Simulation summary

compound; space group; system; method; remark; log10 of the vacancies per host atom needed to trap half of the O (100 °C); log10 of the vacancies per host atom needed to trap half of the O (400 °C); log10 of the vacancies per host atom needed to trap half of the O (800 °C)
V₂N; P3̄1m, no. 162; V_N–O complex, minimum-energy site among the crystallographically distinct N positions; PBEsol on rescaled r2SCAN geometries; "not checked against measurements; includes the vacancy's move to another kind of site"; -27.7; -15.2; -9.5
TiTaN2; I41/amd; O trapped at a vacancy of Ti; r2SCAN+rVV10 on rescaled r2SCAN geometries; "not checked against measurements; the real crystal is probably full of vacancies, unlike this ideal one"; -12.7; -7.5; -5.0
Ti₂CN; I4₁/amd, no. 141; V_Ti–O complex; r2SCAN+rVV10 on rescaled r2SCAN geometries; "not checked against measurements; the lowest interstitial has a host atom off its site, which may take a high barrier to reach; in the undisturbed crystal it would dissolve less, bind to vacancies much more strongly and perhaps move faster"; -56.9; -31.5; -19.8
HfB₂; P6/mmm, no. 191; V_B–O complex; DFT (r2SCAN); not checked against measurements; -40.5; -22.8; -14.7